First-principles data

defect zinc-blende P₄Si₃ by HSE06 hybrid DFT => calculated least direct gap 1.09 eV
Sr6CdZr(BO3)6 [R-3] by HSE06 hybrid DFT => calculated least direct gap 5.99 eV, calculated band gap with spin-orbit coupling 5.92 eV
LiBiSn3Te5 [R3m] by HSE06 hybrid DFT => calculated least direct gap 0.45 eV
SrSmAlO4 [I4mm] by HSE06 hybrid DFT (remark: 4f levels left out) => calculated least direct gap 5.21 eV, calculated band gap with spin-orbit coupling 4.93 eV
CsH₃Sr [Pm3̄m] by r2SCAN+rVV10 => calculated least direct gap 3.17 eV
Mg₆O₈V [Fm3̄m] by HSE06 hybrid DFT => calculated least direct gap 2.95 eV
BaZnAsF [P4/nmm] by HSE06 hybrid DFT => calculated least direct gap 1.01 eV
O₈SnZr₃ [P1] by HSE06 hybrid DFT => calculated least direct gap 5.14 eV, calculated band gap with spin-orbit coupling 5.12 eV
1:2 ordered perovskite barium magnesium niobium oxide by HSE06 hybrid DFT => calculated least direct gap 4.48 eV
S₃SnTl [P1̄] by HSE06 hybrid DFT => calculated least direct gap 2.33 eV, calculated band gap with spin-orbit coupling 2.11 eV
BaLiSb [Pnma] by HSE06 hybrid DFT => calculated least direct gap 1.05 eV, calculated band gap with spin-orbit coupling 0.88 eV
As₄CdIn₂Sn [I4̄2m] by HSEsol => calculated least direct gap 0.33 eV, calculated band gap with spin-orbit coupling 0.23 eV, density 5.73 g/cm³, energy above competing phases 1 meV/atom